First-principles data

compound; symmetry; method; compression modulus [GPa]
Sc4Mg5; I4/mmm; DFT-r2SCAN; 48